DFT results

Ir | DFT (r2SCAN) | average QTAIM atomic volume of Ir: 14.2 Å³
Mg₄Rh₃Ag in I4/mmm | DFT (r2SCAN) | bulk elastic modulus: 112 GPa
Ca₃Pd₂Ga₉ in Immm | DFT (r2SCAN) | Pd 4d orbital occupancy per atom: 9.3 | palladium 4d band centre (filled states only, Fermi level at zero): -3.37 eV | Ga 4s orbital occupancy per atom: 1.1 | gallium 4s band centre (filled states only, Fermi level at zero): -6.68 eV | Ga 4p orbital occupancy per atom: 2.4 | gallium 4p band centre (filled states only, Fermi level at zero): -3.15 eV
Ti₂V₄Zn₃N₃ in C2/c | DFT (r2SCAN) | ΔEf: -0.9 eV atom⁻¹